Calculated properties

hydroxylated α-Al₂O₃(0001) (5.1 terminal OH/nm², 5.1 bridging OH/nm²), band of the bend of OH bonded to three Al (mixed with the antisymmetric Al-O stretch of OH bonded to three Al; the lower in wavenumber of 2 such; 7 modes per cell), A_cell = 1.4 nm² by rev-vdW-DF2 (remark: not checked against measurements) -> IR intensity per cell from the dynamic dipole normal to the surface 4.1 km/mol
α-cristobalite SiO2(101) with 4.9 single silanols per nm², band of the O-H stretch of OH bonded to Ta (3 modes per cell) at the reacting site before the step Ta-O-H* + HfCl4 → Ta-O-HfCl3* + HCl (earlier: TaCl5 binds at O-H and loses Cl as HCl, then H2O replaces the grafted group's Cl with OH, releasing HCl (four times)), 1.6 nm² cell by PBEsol (remark: not checked against measurements; rough, from few k-points) -> infrared intensity per cell, sum of the two in-plane polarizations 220 km/mol
β-Si3N4(0001) with 6.0 NH2 and 6.0 NH per nm², band of the rock of NH2 bonded to Si (2 modes per cell) at the reacting site after the step N-H* + Si(nPr)(OMe)3 → N-Si(nPr)(OMe)2* + MeOH, 1.5 nm² cell by PBEsol (remark: not checked against measurements; the product may have lower forms) -> IR intensity per cell from the dynamic dipole normal to the surface 18 km/mol
pristine Ir(111), band of the in-plane vibration of H bonded to three Ir (the lower in wavenumber of 2 such; one mode per cell) at the reacting site before the step SiH3* → SiH2* + H* (earlier: SiH4 dissociates at its bond to H), A_cell = 1.0 nm² by rev-vdW-DF2 (remark: not checked against measurements; one H had left the Si atom beforehand, which the equation doesn't show) -> IR intensity per cell from the dynamic dipole normal to the surface 2.1 km/mol